transition-state theory on r2SCAN+rVV10 run on bare TiN(100) slab, reaction [C5H4N]* + Ru(EtCp)(dmpd) → dmpd* + [C5H4N]Ru(EtCp)* (Ru(EtCp)(dmpd) = (2,4-dimethylpentadienyl)(ethylcyclopentadienyl)ruthenium) at a full inhibitor layer of pyridine (bound by pyridine → C5H4N* + ½ H2; 4.5 per nm²), 1.78 nm² periodic slab, gas held at 10 Pa (remark: not checked against measurements; from a constrained structure, not a true saddle; the final products' energy is unknown; with estimated vibrations) finished: log10 of the net rate per site in s⁻¹, ignoring competing reactions (150 °C) = -82.8, log10 of the net rate per site in s⁻¹, ignoring competing reactions (250 °C) = -67.3, log10 of the net rate per site in s⁻¹, ignoring competing reactions (350 °C) = -56.7
transition-state theory on r2SCAN+rVV10 run on bare (111) face of rhodium, reaction H2 → H* + H*, 0.99 nm² periodic slab, gas held at 10 Pa (remark: this method missed its lab check on barriers; assumes that the H is carried off; no saddle was found; r2SCAN+rVV10's magnetism here may be an artefact; the adsorbed molecule has a nearly broken bond) finished: log10 of the net rate per site in s⁻¹, ignoring competing reactions (150 °C) = 5.3, log10 of the net rate per site in s⁻¹, ignoring competing reactions (250 °C) = 5.2, log10 of the net rate per site in s⁻¹, ignoring competing reactions (350 °C) = 5.2, log10 of the net rate per site in s⁻¹, ignoring competing reactions (450 °C) = 5.1
transition-state theory on optB88-vdW//r2SCAN+rVV10 run on bare Mo(110), reaction Mo(CO)6 → Mo(CO)5* + CO* at a full inhibitor layer of CF3COOH (bound by CF3COOH → C2OF3* + O* + ½ H2; 3.9 per nm²), 1.54 nm² cell, gas at 10 Pa (remark: not checked against measurements; from a constrained structure, not a true saddle; the product can fall back, so it assumes a further step that takes 1 s; with estimated vibrations) finished: log10 of the net rate per site in s⁻¹, ignoring competing reactions (150 °C) = -14.0, log10 of the net rate per site in s⁻¹, ignoring competing reactions (250 °C) = -14.3, log10 of the net rate per site in s⁻¹, ignoring competing reactions (350 °C) = -14.4
transition-state theory on rev-vdW-DF2//r2SCAN+rVV10 run on OH-terminated amorphous HfO2 (6.7 OH nm⁻²), reaction O-H* + HfCp2Cl2 → O-Hf(C5H5)Cl2* + CpH (HfCp2Cl2 = dichlorobis(cyclopentadienyl)hafnium) at a full inhibitor layer of aniline (bound by aniline + OH* → C6H6N* + H2O; 4.2 per nm²), 1.19 nm² periodic slab, gas held at 10 Pa (remark: not checked against measurements; from a constrained structure, not a true saddle; one patch of a glass that a learned potential made; the final products' energy is unknown; with estimated vibrations) finished: log10 of the net rate per site in s⁻¹, ignoring competing reactions (150 °C) = -63.8, log10 of the net rate per site in s⁻¹, ignoring competing reactions (250 °C) = -52.1, log10 of the net rate per site in s⁻¹, ignoring competing reactions (350 °C) = -44.0
transition-state theory on ωB97M-V//r2SCAN+rVV10 run on OH-terminated amorphous SiO2 (4.1 OH nm⁻²), reaction O-[C5H13O2Si]* + MoO2Cl2 → O-MoOCl2(O[C5H13O2Si])* at a full inhibitor layer of trimethoxy(propyl)silane (bound by Si(nPr)(OMe)3 + H* → SiC5H13O2* + CH4O; 2.8 per nm²), 1.45 nm² periodic slab, gas held at 10 Pa (remark: not checked against measurements; one patch of a glass that a learned potential made; the product can fall back, so it assumes a further step that takes 1 s; the slab has a lower form; with estimated vibrations) finished: log10 of the net rate per site in s⁻¹, ignoring competing reactions (250 °C) = -12.8, log10 of the net rate per site in s⁻¹, ignoring competing reactions (400 °C) = -13.2, log10 of the net rate per site in s⁻¹, ignoring competing reactions (550 °C) = -13.4
transition-state theory on optB88-vdW//r2SCAN+rVV10 run on bare (0001) face of ruthenium, reaction Ru(EtCp)2 → C14H17Ru* + H* (by C-H scission; Ru(EtCp)2 = bis(ethylcyclopentadienyl)ruthenium) at a full inhibitor layer of N,N-dimethylaniline (bound by PhNMe2 → C8H10N* + ½ H2; 1.9 per nm²), 1.57 nm² periodic slab, gas held at 10 Pa (remark: not checked against measurements; assumes that the H is carried off; with estimated vibrations) finished: log10 of the net rate per site in s⁻¹, ignoring competing reactions (150 °C) = -8.1, log10 of the net rate per site in s⁻¹, ignoring competing reactions (250 °C) = -6.8, log10 of the net rate per site in s⁻¹, ignoring competing reactions (350 °C) = -6.0
transition-state theory on optB88-vdW//r2SCAN+rVV10 run on OH-terminated amorphous Al2O3 (7.2 OH nm⁻²), reaction O-H* + MoO2Cl2 → O-MoO2Cl* + HCl at a full inhibitor layer of (diethylamino)trimethylsilane (bound by SiMe3(NEt2) + H* → SiC3H9* + C4H11N; 2.7 per nm²), less one molecule per cell,, 1.11 nm² periodic slab, gas held at 10 Pa (remark: not checked against measurements; one patch of a glass that a learned potential made; the slab has a lower form; with estimated vibrations) finished: log10 of the net rate per site in s⁻¹, ignoring competing reactions (250 °C) = 0.3, log10 of the net rate per site in s⁻¹, ignoring competing reactions (400 °C) = 0.0, log10 of the net rate per site in s⁻¹, ignoring competing reactions (550 °C) = -0.1
transition-state theory on r2SCAN+rVV10 run on bare (111) face of copper, reaction [C6H5S]* + Ru(tmm)(CO)3 → [C6H5S]Ru(tmm)(CO)2* + CO (Ru(tmm)(CO)3 = tricarbonyl(trimethylenemethane)ruthenium) at a full inhibitor layer of benzenethiol (bound by PhSH → C6H5S* + ½ H2; 5.4 per nm²), less one molecule per cell,, 1.48 nm² periodic slab, gas held at 10 Pa (remark: not checked against measurements; a lower path may exist; from a constrained structure, not a true saddle; the final products' energy is unknown; with estimated vibrations) finished: log10 of the net rate per site in s⁻¹, ignoring competing reactions (150 °C) = -49.6, log10 of the net rate per site in s⁻¹, ignoring competing reactions (250 °C) = -40.3, log10 of the net rate per site in s⁻¹, ignoring competing reactions (350 °C) = -33.9
transition-state theory on rev-vdW-DF2//r2SCAN+rVV10 run on amorphous Si3N4 with surface densities of 4.3 NH2 and 4.3 NH per nm², reaction [C4H10O3Si]H* + HfCl4 → [C4H10O3Si]HfCl3* + HCl at a full inhibitor layer of butyltrihydroxysilane (bound by Si(nBu)(OH)3 + NH2* → SiC4H11O3* + NH3; 3.4 per nm²), 1.16 nm² periodic slab, gas held at 10 Pa (remark: not checked against measurements; from a constrained structure, not a true saddle; its edge-sharing tetrahedra may be unusually reactive; one patch of a glass that a learned potential made; the slab has a lower form; the top may be a constrained point on the way into the layer; with estimated vibrations) finished: log10 of the net rate per site in s⁻¹, ignoring competing reactions (150 °C) = 1.9, log10 of the net rate per site in s⁻¹, ignoring competing reactions (250 °C) = 1.2, log10 of the net rate per site in s⁻¹, ignoring competing reactions (350 °C) = 0.7
transition-state theory on HSE06-D3(BJ)//r2SCAN+rVV10 run on amorphous Si2N2O with 1.7 NH2, 3.4 OH and 3.4 NH per nm², reaction O-[C3H9Si]* + MoO2Cl2 → O-MoOCl2(O[C3H9Si])* at a full inhibitor layer of (dimethylamino)trimethylsilane (bound by SiMe3(NMe2) + H* → SiC3H9* + C2H7N; 2.5 per nm²), 1.18 nm² cell, gas at 10 Pa (remark: not checked against measurements; its edge-sharing tetrahedra may be unusually reactive; one patch of a glass that a learned potential made; the product can fall back, so it assumes a further step that takes 1 s; the slab has a lower form; with estimated vibrations) finished: log10 of the net rate per site in s⁻¹, ignoring competing reactions (250 °C) = -14.4, log10 of the net rate per site in s⁻¹, ignoring competing reactions (400 °C) = -12.6, log10 of the net rate per site in s⁻¹, ignoring competing reactions (550 °C) = -12.9
transition-state theory on r2SCAN+rVV10 run on bare W(110), reaction Mo(NtBu)2(NMe2)2 → Mo(NtBu)(NMe2)2* + NtBu* (Mo(NtBu)2(NMe2)2 = bis(tert-butylimido)bis(dimethylamido)molybdenum) at a full inhibitor layer of 3-hexyne (bound by hexyne → C6H9* + ½ H2; 3.4 per nm²), 1.48 nm² cell, gas at 10 Pa (remark: not checked against measurements; from a constrained structure, not a true saddle; its electronic state is in doubt; the final products' energy is unknown; with estimated vibrations) finished: log10 of the net rate per site in s⁻¹, ignoring competing reactions (150 °C) = -88.3, log10 of the net rate per site in s⁻¹, ignoring competing reactions (250 °C) = -72.7, log10 of the net rate per site in s⁻¹, ignoring competing reactions (350 °C) = -62.1
transition-state theory on ωB97M-V//r2SCAN+rVV10 run on amorphous MoO3 with 4.1 OH/nm² (model of the native oxide on Mo), reaction OH* + AcOH → OAc* + H2O (AcOH = acetic acid), 1.46 nm² periodic slab, gas held at 10 Pa (remark: r2SCAN+rVV10 missed its lab check on sticking probabilities; a lower path may exist; one patch of a glass that a learned potential made) finished: log10 of the net rate per site in s⁻¹, ignoring competing reactions (150 °C) = 3.1, log10 of the net rate per site in s⁻¹, ignoring competing reactions (250 °C) = 2.4, log10 of the net rate per site in s⁻¹, ignoring competing reactions (350 °C) = 1.9, log10 of the net rate per site in s⁻¹, ignoring competing reactions (450 °C) = 1.5
transition-state theory on rev-vdW-DF2//r2SCAN+rVV10 run on Si(100) (2×1) reconstructed surface with every dimer atom capped by one H, reaction Si-H* + Hf(MeCp)2Me2 → Si-Me* + HfH(MeCp)2Me (Hf(MeCp)2Me2 = dimethylbis(methylcyclopentadienyl)hafnium), 1.18 nm² periodic slab, gas held at 10 Pa (remark: this method missed its lab check on sticking probabilities; crowded by its periodic images; with estimated vibrations) finished: log10 of the net rate per site in s⁻¹, ignoring competing reactions (150 °C) = -9.9, log10 of the net rate per site in s⁻¹, ignoring competing reactions (250 °C) = -8.4, log10 of the net rate per site in s⁻¹, ignoring competing reactions (350 °C) = -7.4, log10 of the net rate per site in s⁻¹, ignoring competing reactions (450 °C) = -6.7
transition-state theory on rev-vdW-DF2//r2SCAN+rVV10 run on hydroxylated m-ZrO2(-111) with 4.5 bridging OH/nm², reaction Ru(tmm)(CO)3 → Ru(tmm)(CO)2* + CO (Ru(tmm)(CO)3 = tricarbonyl(trimethylenemethane)ruthenium) at a full inhibitor layer of acetic acid (bound by AcOH + OH* → C2H3O2* + H2O; 4.5 per nm²), 1.33 nm² periodic slab, gas held at 10 Pa (remark: not checked against measurements; from a constrained structure, not a true saddle; the final products' energy is unknown; with estimated vibrations) finished: log10 of the net rate per site in s⁻¹, ignoring competing reactions (150 °C) = -37.9, log10 of the net rate per site in s⁻¹, ignoring competing reactions (250 °C) = -30.8, log10 of the net rate per site in s⁻¹, ignoring competing reactions (350 °C) = -25.9
transition-state theory on rev-vdW-DF2//r2SCAN+rVV10 run on OH-terminated amorphous TiO2 (4.1 OH nm⁻²), reaction O-H* + Ru(EtCp)2 → O-Ru(EtCp)* + EtCpH (Ru(EtCp)2 = bis(ethylcyclopentadienyl)ruthenium) at a full inhibitor layer of ethanol (bound by EtOH + OH* → C2H5O* + H2O; 4.1 per nm²), less one molecule per cell,, 1.46 nm² periodic slab, gas held at 10 Pa (remark: not checked against measurements; an unconfirmed saddle; one patch of a glass that a learned potential made; the separated products may be too high; with estimated vibrations) finished: log10 of the net rate per site in s⁻¹, ignoring competing reactions (150 °C) = -22.1, log10 of the net rate per site in s⁻¹, ignoring competing reactions (250 °C) = -17.4, log10 of the net rate per site in s⁻¹, ignoring competing reactions (350 °C) = -14.6
transition-state theory on ωB97M-V//r2SCAN+rVV10 run on model native oxide of W: a-WO3, 4.1 OH nm⁻², reaction [C2H3O2]* + HfCl4 → Cl* + [C2H3O2]HfCl3 at a full inhibitor layer of acetic acid (bound by AcOH + OH* → C2H3O2* + H2O; 3.4 per nm²), 1.46 nm² periodic slab, gas held at 10 Pa (remark: not checked against measurements; an unconfirmed saddle; one patch of a glass that a learned potential made; with estimated vibrations) finished: log10 of the net rate per site in s⁻¹, ignoring competing reactions (150 °C) = -10.7, log10 of the net rate per site in s⁻¹, ignoring competing reactions (250 °C) = -6.3, log10 of the net rate per site in s⁻¹, ignoring competing reactions (350 °C) = -5.1
transition-state theory on r2SCAN+rVV10 run on Cu2O(100) with 5.6 bridging OH per nm² (a model of copper's native oxide), reaction C6H6N* + H2O → aniline + OH* at a full inhibitor layer of aniline (bound by aniline + OH* → C6H6N* + H2O; 4.2 per nm²), 1.43 nm² cell, gas at 10 Pa (remark: this method missed its lab check on layers' densities and losses; a higher saddle may lie on the way; an unconfirmed saddle; the top comes before the co-reactant splits; with estimated vibrations) finished: log10 of the net rate per site in s⁻¹, ignoring competing reactions (150 °C) = -8.5, log10 of the net rate per site in s⁻¹, ignoring competing reactions (250 °C) = -6.5, log10 of the net rate per site in s⁻¹, ignoring competing reactions (350 °C) = -5.2, log10 of the net rate per site in s⁻¹, ignoring competing reactions (450 °C) = -4.2
transition-state theory on r2SCAN+rVV10 run on clean Si0.5Ge0.5(100)-p(2×2) with buckled dimers, reaction SiH3Cl → SiH3* + Cl*, 1.22 nm² periodic slab, gas held at 10 Pa (remark: this method missed its lab check on sticking probabilities; a by-product's leaving isn't counted; a lower path may exist; no saddle was found; one random arrangement of the alloy; the product can fall back, so it assumes a further step that takes 1 s) finished: log10 of the net rate per site in s⁻¹, ignoring competing reactions (150 °C) = 4.5, log10 of the net rate per site in s⁻¹, ignoring competing reactions (250 °C) = 4.1, log10 of the net rate per site in s⁻¹, ignoring competing reactions (350 °C) = 2.0, log10 of the net rate per site in s⁻¹, ignoring competing reactions (450 °C) = 0.2
transition-state theory on ωB97M-V//r2SCAN+rVV10 run on OH-terminated amorphous Ta2O5 (4.7 OH nm⁻²), reaction SiMe2(NMe2)2 → SiC6H18N2(H)* (in which the surface's O-H bond parts, with what it took from the surface in brackets; SiMe2(NMe2)2 = bis(dimethylamino)dimethylsilane), 1.27 nm² periodic slab, gas held at 10 Pa (remark: r2SCAN+rVV10 missed its lab check on sticking probabilities; no saddle was found; one patch of a glass that a learned potential made; the product can fall back, so it assumes a further step that takes 1 s; the slab has a lower form) finished: log10 of the net rate per site in s⁻¹, ignoring competing reactions (150 °C) = 2.9, log10 of the net rate per site in s⁻¹, ignoring competing reactions (250 °C) = -0.5, log10 of the net rate per site in s⁻¹, ignoring competing reactions (350 °C) = -2.8, log10 of the net rate per site in s⁻¹, ignoring competing reactions (450 °C) = -4.4